Simulation summary

Cu$_4$MgCa$_2$Si$_3$ [C222], Ca-site Ti, 1 out of 6 by LDA => density of states within about 0.4 eV of the Fermi level 0.442 states/eV per atom